Computed values

| Compound | Space group | Case | Theory | Remark | Result |
|---|---|---|---|---|---|
| Co3IrSi4 | R3 | - | MACE-MPA-0 (machine-learned potential) | without LO-TO splitting | highest-frequency Γ mode without LO–TO splitting 414 1/cm |
| MoZnCa2O6 | I4/m | - | HSE06@PBE | - | theoretical Eg^dir 4.205 eV |
| fluorite-type cobalt disilicide | Fm-3m | uniaxial strain ε = +1% along [111] | GFN1-xTB (tight binding) | - | strain energy per atom 0.597 meV per atom; stress along the uniaxial loading direction (positive for tension) 1.377 GPa |
| 2H-chromium diselenide | - | (0001) in-plane biaxial strain of +1% | r²SCAN+rVV10 | - | softest optical mode frequency at q = 0 (negative if unstable) 24.80 1/cm |